First-principles data

Task: estimate the PBE+D3(BJ) result for ordered GaTe₀.₂₅Se₀.₂₅S₀.₅ (#156) ((0001) in-plane biaxial strain of -3.6%, no out-of-plane cell relaxation) (remark: without LO-TO splitting).
Answer: highest optical phonon frequency at Γ 356 cm⁻¹

Q: What does GGA-PBE give for Ce₃Sn (#221) (at the lattice parameters of La₃Sn) (remark: without LO-TO splitting)?
A: The highest optical phonon frequency at Γ is 96 cm⁻¹.